CrBrCl [C2/c, monoclinic] / r2SCAN+U / largest atomic magnetic moment: 3.47 μ_B / saturation magnetic polarisation J_s: 0.00 T / lowest energy among non-FM spin configurations, referenced to FM: -9.2 meV per magnetic atom
CoCsO2 [C2/c, monoclinic] / r2SCAN+U / heat of formation: -1.4 eV/atom
HfOs3 [Pm-3m] / DFT-PBE / mass per unit volume: 19.79 g cm⁻³ / ΔE vs. competing phases: 274 meV/atom / cohesive energy (E_coh): 7.97 eV/atom / electronic DOS g(E_F): 1.29 per eV per atom
FeMnCuTe3 [Imm2, orthorhombic] / DFT-r2SCAN / net spin moment: 0.0 μB per atom